Simulation summary

reduced-density amorphous InGaZnO$_{4}$ (ρ = 4.75 g cm⁻³), Ga atom (bonded to 4 O at 1.84 to 1.88 Å), defect-free, quenched sample 8 by r²SCAN with semicore states (remark: such values missed their lab check; a learned potential made the glass) → ⁷¹Ga C_Q -9.6 MHz